| compound | symmetry | functional | result |
|---|---|---|---|
| Mn2CoAs2 | Ibam | r2SCAN meta-GGA | density 6.55 g/cm^3; decomposition energy ΔEd (compound minus competing phases) 44 meV atom⁻¹; cohesive energy Ec 3.72 eV atom⁻¹; N(EF) 0.31 per eV per atom |
| RhTeI | No. 156 | r²SCAN+D4 | density 7.06 g/cm^3; decomposition energy ΔEd (compound minus competing phases) 27 meV atom⁻¹ |